compound; symmetry; case; functional; remark; result
strontium lanthanum gallate (SrLaGaO4); I4mm; (100) in-plane biaxial strain of -1%; PET-MAD-S 1.6 (machine-learned potential); -; "strain energy 2.336 meV/atom; average in-plane stress (tensile positive) -2.872 GPa"
zinc-blende CuCl; F-43m; +1.5% biaxial strain in the (110) plane, other dimensions held; CHGNet 0.3.0+D3(BJ) (machine-learned potential); -; "strain energy 3.237 meV/atom; average in-plane stress (tensile positive) 1.630 GPa"
ordered Ba0.5Sr0.5ZrO3; Pmm2; -2.4% axial strain in the [001] direction; LDA; -; "strain energy 7.427 meV/atom; uniaxial stress (tension positive) -7.165 GPa"
SrTiO3; P4mm; +1.6% biaxial strain in the (001) plane; PBE; doubtful: it includes the strain energy of another functional's geometry; strain energy -2.737 meV/atom
PtCo10Fe3; P3m1; (0001) in-plane biaxial strain of -1%; EAM (force field); -; "strain energy 2.289 meV/atom; average in-plane stress (tensile positive) -3.289 GPa"
NaCl-type lanthanum arsenide; -; (110) in-plane biaxial strain of -1%; PET-MAD-S 1.6 (machine-learned potential); -; "strain energy 2.504 meV/atom; average in-plane stress (tensile positive) -1.376 GPa"
ordered CoGe0.5Si0.5; P21; (100) in-plane biaxial strain of -0.8%; PBE; -; "strain energy 1.583 meV/atom; average in-plane stress (tensile positive) -2.565 GPa"
ordered Sn0.2Ge0.8S0.4Se0.6; R3m; ε_biax = +2% in the (10-10) plane, all other strains zero; PET-OMat-S (machine-learned potential); -; "strain energy 4.293 meV/atom; average in-plane stress (tensile positive) 1.389 GPa"
FeOCl-type zirconium nitride bromide; -; ε_biax = +1.6% in the (001) plane, all other strains zero; r2SCAN+D3(BJ); -; "strain energy 6.884 meV/atom; average in-plane stress (tensile positive) 3.260 GPa"
ordered Hf0.5Zr0.5; P-6m2; ε_biax = +3% in the (0001) plane, all other strains zero; PET-MAD-S 1.6 (machine-learned potential); -; "strain energy 27.21 meV/atom; average in-plane stress (tensile positive) 6.007 GPa"
sphalerite (zinc sulphide); -; (111) in-plane biaxial strain of -0.5%; Stillinger-Weber (force field); -; "strain energy 0.325 meV/atom; average in-plane stress (tensile positive) -0.545 GPa"
MnSiO4; Cmmm; ε_biax = +1% in the (001) plane, all other strains zero; SevenNet-0 (machine-learned potential); -; "strain energy 2.594 meV/atom; average in-plane stress (tensile positive) 4.552 GPa"
wurtzite CdSe; P63mc; +1% uniaxial strain along [0001]; Stillinger-Weber (force field); -; "strain energy 0.757 meV/atom; uniaxial stress (tension positive) 0.875 GPa"
CuAu-I ordered In0.5Ga0.5As; P-4m2; (001) in-plane biaxial strain of +1.6%; CHGNet 0.3.0 (machine-learned potential); -; "strain energy 1.073 meV/atom; average in-plane stress (tensile positive) 0.362 GPa"
ferroelectric lithium niobate; R3c; (11-20) in-plane biaxial strain of -1.5%; PET-OMat-S (machine-learned potential); -; "strain energy 3.654 meV/atom; average in-plane stress (tensile positive) -3.560 GPa"
TaNbCo6; P4/mmm; +4.5% uniaxial strain along [001], other dimensions held; PBEsol; doubtful; strain energy 27.24 meV/atom
Cr3Si-type triniobium aluminide; -; (110) in-plane biaxial strain of +1%; PET-OMat-S (machine-learned potential); -; "strain energy 1.460 meV/atom; average in-plane stress (tensile positive) 1.316 GPa"
2H-tungsten diselenide; -; (0001) in-plane biaxial strain of -2%; PBE+D3(BJ); -; "strain energy 12.54 meV/atom; average in-plane stress (tensile positive) -5.087 GPa"
CoNiCu; P3m1; -2.4% uniaxial strain along [11-20], other dimensions held; MACE-MPA-0 (machine-learned potential); -; "strain energy 6.654 meV/atom; uniaxial stress (tension positive) -8.276 GPa"
CdPbTe2; C2/m; ε_biax = -1.5% in the (001) plane, all other strains zero; MACE-MPA-0 (machine-learned potential); -; "strain energy 4.450 meV/atom; average in-plane stress (tensile positive) -1.550 GPa"
CrAgP2Se6; -; free-standing 2D crystal, uniaxially strained in-plane by +1.2%, normal to a shortest lattice vector; SevenNet-0 (machine-learned potential); -; "strain energy 0.371 meV/atom; uniaxial membrane stress (negative in compression) 0.284 N/m"
GST (Ge2Sb2Te5); Cm; (001) in-plane biaxial strain of +1%; PBEsol; doubtful; strain energy 1.737 meV/atom
ordered W0.5Mo0.5O3; Imma; shear strain of +1.8% between the [010] and [001] directions; PET-OMAD-S (machine-learned potential); -; "strain energy 0.724 meV/atom; shear stress τ 0.909 GPa"
4H-SrMnO3; P63/mmc; +2.4% uniaxial strain along [1-100], other dimensions held; CHGNet 0.3.0 (machine-learned potential); not the ground state; "strain energy 3.164 meV/atom; uniaxial stress (tension positive) 3.366 GPa"